1. IrTe2, slab cut parallel to the (100) plane, approximately 10 Å thick, with Se on the outermost Te sites: PBE theoretical electronic band gap 0.00 eV